Computed values

## GaAlP2 (P3m1)
PBE results
shear modulus (Hill average): 47.84 GPa
Young's modulus (Hill average): 119.5 GPa
elastic constant C13: 35.37 GPa
elastic constant C33: 172.0 GPa
elastic constant C44: 39.11 GPa

## Mn2CoNiGe2 (P-6m2), (0001) biaxial strain, ε = -1.5%
rev-vdW-DF2 results
density of states within about 0.2 eV of the Fermi level: 0.781 states/eV per atom
spin polarisation near the Fermi level: -21.23 %
largest spin moment on one atom: 2.531 μB
energy relative to the unstrained cell: 7.351 meV/atom
mean in-plane stress, positive in tension: -6.237 GPa

## BiTaTe4 (Pmn2_1), (001) biaxial strain, ε = -0.8%
PBE+D3(BJ) results
longest distance from Te to its first shell of neighbours: 3.103 Å
strain normal to the (001) plane: 0.965 %

## VWSSe3 (P3m1), +3% biaxial strain in the (0001) plane, other dimensions held
PBE results
net moment: 0.15 μB/atom